Computed values

Formula; Symmetry; Case; Method; Remark; Electron affinity [eV]; measured
trigonal TlGaSeTe; P3m1; two-dimensional structure, 1L; HSE06 hybrid DFT; doubtful; 3.60; -
tetragonal WS₃; P4/ncc; two-dimensional structure, 1L; r2SCAN meta-GGA; -; 4.67; -
GaAl2P3; Imm2; (010) surface, 11.6 Å film; PW91; -; 4.30; -
beta-GaSe; P6₃/mmc; two-dimensional structure, 2-layer; SCAN; -; 3.81; GaSe (phase not stated): electron affinity = 3.35 eV
SiO₂; -; slab model of the (001) surface, thickness ≈ 7 Å, S substituted for the outermost O; HSE06@PBE; -; 3.76; -
Bi₂ScSbSe₂Te₄; -; neutral Te vacancy (next to 1 Sb and 2 Sc) in a sheet, supercell of 20 atoms; HSE06 hybrid DFT; -; 4.45; -
orthorhombic Na₂MnCl₄; Pbam; (010) facet, 17.6 Å thin film; BLYP; -; 3.03; -
rhombohedral GeBiSbTe₄; R3m; two-dimensional structure, 2-layer; optB86b-vdW; doubtful; 5.32; -
alpha-MoCl₃; -; two-dimensional structure, 1L; DFT-LDA; doubtful; 5.28; -
zinc-blende InP; F-43m; (110) surface, 10.4 Å film; GGA-PBE; -; 4.13; electron affinity = 4.38 eV (single crystal, (110) face, photoelectric threshold minus gap)
monoclinic Bi₃SbS₂Te₄; Cm; two-dimensional structure, 2-layer; rev-vdW-DF2; doubtful; 4.60; -
3R-MoSSe; R3m; two-dimensional structure, 1L; r2SCAN meta-GGA; doubtful; 3.67; -